First-principles data

Calculations on CF on the Ru(0001) surface covered by one monolayer of H occupying fcc threefold hollows (undissociated, 0.99 molecules/nm²) with r2SCAN+rVV10 (remark: at best metastable, as a reacted form is lower in r2SCAN+rVV10; a bond of the surface opens) yield a shortest C-Ru bond length between adsorbate and surface of 2.00 Å and a largest adsorption-induced change in C-F bond length of 0.043 Å.